First-principles data

At the HSE level, a nearest-neighbor V$_\text{O}$–Al$_\text{Zr}$ pair in monoclinic ZrO$_{2}$ (charge 0, spin 1/2, on the O site with 3 Zr at a mean 2.09 Å, about C1 symmetry, nucleus: Al with 5 O at 1.84 to 2.02 Å, part of the defect, 4.39 Å from the atom with the most spin) (remark: the isotropic part lacks core polarization) shows a ²⁷Al isotropic hyperfine coupling constant of 21.8 MHz and an axial part b of the aluminum-27 hyperfine interaction (A∥ = A$_{iso}$ + 2b) of 1.77 MHz.
At the HSE level, the Ti$_\text{Hf}$ defect in HfSiO$_{4}$ [I4$_{1}$/amd] (net spin 1 μB at charge -1 and 2 μB at charge -2) (remark: such energies were too low in their lab check) shows a vertical optical transition energy for electron ionization at q = -2 of 2.04 eV and a vertical emission energy for radiative hole capture at charge state -2 of 5.20 eV.
According to HSE, a nearest-neighbor Si$_\text{Ga}$–Li$_\text{Ga}$ pair in monoclinic Ga$_{2}$O$_{3}$ (in its lowest form at each charge) (remark: the supercell may bias an open shell's anisotropy; not checked against measurements) has a slope of the defect formation energy versus biaxial strain in the (001) plane (tensile positive) for charge state 0 of -2 meV/% and a formation energy change per unit tensile strain under [100] uniaxial stress, defect charge 0 of -26 meV/%.
At the harmonic transition-state theory on optB88-vdW//rev-vdW-DF2 level, the surface step Rh(hfac)* → Rh(CF$_{3}$C(O)CC(CF$_{3}$)O)* + H* on Rh(100) (hfac: hexafluoroacetylacetonate) (remark: the same calculation in rev-vdW-DF2 missed its lab check on barriers; a bond is so stretched that an adsorbate may be little more than its pieces; the barrier may be far too high, as the path may not begin at the reactant's lowest pose) shows a decadic logarithm of the forward rate coefficient in s⁻¹ at 200 °C of 4.7, a decadic logarithm of the forward rate coefficient in s⁻¹ at 300 °C of 6.2 and a decadic logarithm of the forward rate coefficient in s⁻¹ at 400 °C of 7.2.
According to r2SCAN+rVV10, the reaction O-H* + InMe3 → O-InMe2* + CH4 (first ligand exchange) on OH- and H-covered AlN(10-10), each outermost Al bearing one OH and each outermost N one H (0.93 nm² cell) has a ΔZPE‡ (transition state minus adsorbed state) of -0.12 eV, a ΔE$_{ZPE}$ of the TS with respect to the separated reactants of -0.05 eV, a zero-point vibrational contribution to ΔE$_{ads}$ in the pre-reaction state of 0.07 eV and a ZPE(separated products) − ZPE(separated reactants) of 0.02 eV.
According to transition-state theory with Eckart tunneling on CCSD(T)//ωB97X-D3(BJ), the gas-phase protolysis B(CH3)2(OH) + H2O → B(CH3)(OH)2 + CH4 (remark: the same calculation in ωB97M-V missed its lab check on rates) has a log₁₀[k$_{∞}$(100 °C)/(cm³ molec⁻¹ s⁻¹)] of -31.8, a log₁₀[k$_{∞}$(200 °C)/(cm³ molec⁻¹ s⁻¹)] of -28.0, a log₁₀[k$_{∞}$(300 °C)/(cm³ molec⁻¹ s⁻¹)] of -25.5 and a log₁₀[k$_{∞}$(400 °C)/(cm³ molec⁻¹ s⁻¹)] of -23.6.
According to r²SCAN, an In atom (bonded to 6 O; to 7 O without the defect; 2.44 Å from the defect) at an O vacancy holding one H (charge +1; as H on metal; the missing O was bonded to 4 In; nearest metals In at 2.0 Å, In at 2.2 Å, In at 2.4 Å, In at 2.6 Å and In at 3.3 Å) in amorphous ternary oxide containing indium and gallium in a mole ratio of 3 to 1 (remark: not checked against measurements; a learned potential made the glass; without the cell's charged background, about 0.2 eV higher per unit of positive charge; with the core hole its sign may differ) has an initial-state ΔBE(In 1s) vs. the In mean in the defect-free film of 0.05 eV and an initial-state indium 1s core-electron binding energy minus that of the same atom without the defect of 0.19 eV.
According to r²SCAN, a Ga atom (bonded to 5 O; 3.32 Å from the defect) at an O vacancy holding one H (charge -1; as H on metal; the missing O was bonded to 1 In and 2 Ga; nearest metals In at 1.7 Å, Ga at 1.9 Å, Ga at 1.9 Å, Ga at 3.2 Å and Ga at 3.6 Å) in non-crystalline In–Ga–Zn oxide with [In]:[Ga]:[Zn] = 1:4:1 (remark: not checked against measurements; a learned potential made the glass; metals trap two of the electrons, and in HSE06 such forms are almost never as stable as charge +1; without the cell's charged background, about 0.2 eV higher per unit of positive charge; with the core hole its sign may differ) has an initial-state ΔBE(Ga 1s) vs. the Ga mean in the defect-free film of 0.48 eV and an initial-state gallium 1s core-electron binding energy minus that of the same atom without the defect of -0.13 eV.
According to r2SCAN+rVV10, a near-interface Mo vacancy in the amorphous HfO$_{2}$/monolayer MoS$_{2}$ stack (3.1 Å into the monolayer MoS2 from interface 2, at a site bonded to 6 S, Fermi level at the VBM of monolayer MoS2, against bcc Mo) (remark: one site in one model; the carrier is trapped on other atoms nearby; not checked against measurements) has a formation energy of the defect with charge q = 0 of 7.50 eV and a formation energy of the defect with charge q = -1 of 8.21 eV.
At the r²SCAN level, polar orthorhombic (Pca21) Hf0.5Zr0.5O2 with Al on 6.25% of the cation sites and Ta on 6.25% of the cation sites (clamped to the polar phase's (001) plane at -2% biaxial strain, in its own lowest orientation, one quasi-random Hf14Zr14Al2Ta2O64 cell) (remark: not checked against measurements) shows a shortest axis of the pseudocubic unit cell of 4.910 Å, a b$_{pc}$ (a$_{pc}$ ≤ b$_{pc}$ ≤ c$_{pc}$) of 5.168 Å and a maximum pseudocubic lattice parameter of 5.287 Å.
At the r2SCAN+rVV10 level, a gain peak (mostly the antisymmetric C-H stretch of CH3 bonded to Si) in the infrared difference spectrum (after less before, reacting groups only, field normal to the surface, 20 cm-1 line width) of the step N-H* + SiMe3(NMe2) → N-SiMe3* + HNMe2 on (10-10) surface of β-Si$_{3}$N$_{4}$ bearing 4.5 NH$_{2}$ and 4.5 NH per square nanometer (1.3 nm² cell) (remark: not checked against measurements; the product may have lower forms) shows an IR intensity gained per cell (single-line equivalent at equal height) of 15 km/mol.
According to HSE06 on r2SCAN geometries, a hydroxyl's O at interstitial H (charge -1; with two electrons trapped on metals) in amorphous ternary oxide containing gallium and zinc in a mole ratio of 1 to 5 (remark: such values missed their lab check; a learned potential made the glass; some sites may ionize in a larger cell; most sites include a lasting rearrangement of the glass; most sites are probably less stable than at charge +1) has a mean magnitude of the nuclear quadrupole coupling constant C_Q of ¹⁷O over the 20 sites bonded to 3 Zn of 5.15 MHz.
At the PBE0-D3(BJ)/SMD//B3LYP-D4 level, Nb-O bond breaking by HF₂⁻(aq) in Nb₂O₅ modeled as a NbO(OH)₂-ONbO(OH)₂ cluster (3 further explicit waters, etchant at 1 mol/L, a path on which the metal first binds the new group) (remark: this method missed its lab check; includes the metal's uptake of water; the metal may hold too few waters; forms with a further bridge, which can be much lower, were left out) shows a Gibbs free energy of the reactant complex relative to the separated reactants at 25 °C of -10.1 kJ/mol, a ΔG(separated reactants → transition state 2) for forming the Nb–F bond at 25 °C of -27.3 kJ/mol, a G(INT2) − G(separated reactants) at 25 °C (bond intact, new non-aqua ligand on the metal) of -77.5 kJ/mol and a ΔG of the product complex vs. separated reactants (25 °C) of -51.5 kJ/mol.
At the DD-r2SCAN + one-dimensional multiphonon theory with HSE06 coupling level, F on O's site next to a vacancy of Zn in wurtzite ZnO [P63mc] (net spin 1 μB at charge 0 and 0 μB at charge -1) (remark: the carrier changes its orbital on the way; such values missed their lab check badly, and real capture can be far faster) shows an electron trapping cross-section at 300 K, direct multiphonon mechanism, trap charge 0 before capture of 1.3e-19 cm².
At the PBE0-D3(BJ) on r2SCAN+rVV10 geometries level, the reaction Si-Si + CH3OH → Si-OCH3 + H-Si of one molecule with one Si-Si bond in hydrogenated amorphous silicon (a-Si:H) containing 10% hydrogen (H$_{12}$Si$_{108}$ supercell) (at one 2.29 Å bond picked as typical, with the attacked Si bonded to 2 H and 2 Si, and the leaving Si to 4 Si at angles of 101°, 103° and 132° to the bond) (remark: barely checked against measurements; a learned potential made the glass; other bonds change too; probably about 0.2 eV too low, to judge by coupled cluster on molecules; the highest of 2 saddles; the attacked bond doesn't fully break; a higher saddle may lie on the way) shows a ΔE‡ relative to the molecule's lowest minimum beside the bond of 1.86 eV.
According to r2SCAN-D4//ωB97X-D3(BJ), gaseous Ru(cyclo[CHCHCHCHN])(Si(OH)3) has a triplet energy relative to the singlet state of 54.1 kJ/mol.
At the rev-vdW-DF2 level, Ru(acac) adsorbed on Al-terminated RuAl(100) precovered with 7.4 Al per nm² (1.61 nm² cell, acac: acetylacetonate) (remark: this method missed its lab check on clean surfaces; the surface itself rearranges) shows a formation energy ΔE$_{f}$ with respect to solid ruthenium and gaseous CH$_{4}$, H$_{2}$O and H$_{2}$ of 3.14 eV.
According to DD-r2SCAN + one-dimensional multiphonon theory with HSE06 coupling, the H$_\text{i}$ defect in sphalerite (ZnS) (net spin 0 μB at charge +1 and 1 μB at charge 0) (remark: a lower electronic state was found; one charge is never the lowest (negative U); one vibration describes it poorly; such values missed their lab check badly, and real capture can be far faster) has a hole-capture cross section of the 0 charge state at 300 K, direct multiphonon process of 3.4e-17 cm².
According to r²SCAN, N on O's site next to N on O's site in rhombohedral LaAlO3 [R-3c] (charge +2, C1 symmetry, atom: the other of the defect's two N, with 1 N, 1 Al and 2 La as neighbours) has a highest single-atom vibrational wavenumber with all other atoms frozen of 990 cm⁻¹, an Einstein-oscillator wavenumber ν̃_E for one atom vibrating along its second-stiffest axis in an otherwise rigid lattice of 556 cm⁻¹ and a lowest principal Einstein frequency of the atom with the rest of the lattice held fixed of 490 cm⁻¹.
At the r2SCAN+rVV10 level, the band of the bend of CH bonded to two C and Zr (the 2nd highest in wavenumber of 6 such; one mode per cell) at the reacting site after the step O-SiMe3* + ZrCp(NMe2)3 → O-Zr(C5H5)(NMe2)2* + SiMe3(NMe2) (earlier: SiMe3(NMe2) binds at O-H and loses NMe2 as HNMe2) on α-cristobalite SiO$_{2}$(101) slab bearing 4.9 single silanols (≡Si-OH) per square nanometer of surface (1.6 nm² cell) (remark: such values missed their lab check in r2SCAN+rVV10; the product may have lower forms) shows a harmonic normal-mode frequency of 1288 cm⁻¹ and a harmonic frequency ω of the deuterated analog (D for H) of 1009 cm⁻¹.
According to r2SCAN+rVV10, the band of the Ga-O stretch of O bonded to Al, Ga and In (mixed with the symmetric In-O stretch of O bonded to Al, Ga and In; one mode per cell) at the reacting site after the step O-H* + O-AlMe2* → (O)2AlMe* + CH4 (earlier: AlMe3 monomer binds at O-H and loses Me as CH4) on amorphous InGaZnO4 with 6.9 OH per nm² (1.2 nm² cell) (remark: such values missed their lab check in r2SCAN+rVV10; one small patch, and a learned potential made the glass; noisy force constants; the product may have lower forms) has a harmonic normal-mode frequency of 511 cm⁻¹ and a harmonic frequency ω of the deuterated analog (D for H) of 496 cm⁻¹.
At the ωB97M-V/SMD//B3LYP-D4 with no outer waters level, [Ga(C$_{2}$H$_{3}$O$_{2}$)$_{3}$(H$_{2}$O)$_{3}$] (solvent: water) (octahedral, singlet, ligand bound by 3 carboxyl O; ligand, in any protonation state: acetate) shows a smallest Ga–O_carboxyl WBI of 0.45, a highest Ga–O(carboxyl) Wiberg bond order of 0.46, a minimum gallium–water Wiberg bond index of 0.37 and a maximum gallium–water bond order (Wiberg) of 0.38.
At the harmonic transition-state theory on RPBE//rev-vdW-DF2 level, the reaction Ru(PhEt)(chd)* → Ru(cyclo[CH2CHCHCHCHCH])(PhEt)* + H* on Ru(10-15) precovered with 5.9 CO per nm² (1.69 nm² cell, PhEt: ethylbenzene, chd: 1,3-cyclohexadiene) (remark: a bond is so stretched that an adsorbate may be little more than its pieces; an adsorbate's ring lies on the surface, and has nearly left its metal; may be too fast, as any rise to the separated fragments isn't counted; the reactant is unbound in this method, so this means little) shows a decadic logarithm of the forward rate coefficient in s⁻¹ at 200 °C of 6.5, a decadic logarithm of the forward rate coefficient in s⁻¹ at 300 °C of 7.5 and a decadic logarithm of the forward rate coefficient in s⁻¹ at 400 °C of 8.3.
At the DD-r2SCAN level, the B$_\text{Mg}$ defect in MgO (net spin 0 μB at charge +1 and 1 μB at charge 0) shows a total mass-weighted distortion ΔQ (+1/0) of 1.53 amu^½ Å and a ΔR$_{max}$ between charge states +1 and 0 of 0.22 Å.